DFT results

stannite SnCdCu2S4 (I-42m), +2.4% uniaxial strain along [001] by DFT (r2SCAN) → strain-induced change in total energy 1.676 meV per atom, applied uniaxial stress (σ > 0 for tension) 1.089 GPa
ZnAlAsO (Pca21) by BLYP → theoretical E_gap 0.63 eV
triclinic ordered CuIn0.5Ga0.5Se1.5S0.5 (P1) by DFT (r2SCAN) → lowest ω_opt(Γ) (< 0 if imaginary) 62.39 cm-1
tetragonal ordered Sr0.75Ca0.25H2 (I4/mmm) by DFT (r2SCAN) (remark: without LO-TO splitting) → top zone-centre optical mode 1058 cm-1
orthorhombic RbCsAsBr5 (Imm2) by hybrid DFT (HSE06) → theoretical E_gap 3.40 eV
trigonal Ru2PbO6 (P-31m), on the lattice of PbMn2O6 by HSE12s (remark: doubtful) → theoretical direct gap Eg,dir 0.546 eV
rhombohedral ordered Mg0.2Zn0.8O (R3m) by DFT (r2SCAN) (remark: doubtful) → κph ∥ c at 300 K 24.11 W m-1 K-1
tetragonal CdSr2Ba (I4/mmm) by r²SCAN+SOC → density of states N(E) averaged over approximately EF ± 0.2 eV 0.975 states/eV per atom
tetragonal Pd2Ge (I4/mmm) by MS0 → formation energy per atom -0.56 eV atom⁻¹
triclinic CdB2ZrS3O3 (P1) by hybrid DFT (HSE06) → theoretical E_gap 3.34 eV
tetragonal SnPb3SeTe3 (P4/mmm) by DFT (r2SCAN) (remark: without LO-TO splitting) → top zone-centre optical mode 120 cm-1
trigonal GeIn4STe6 (P-3m1) by DFT (LDA) → density of states N(E) averaged over approximately EF ± 0.4 eV 0.378 states/eV per atom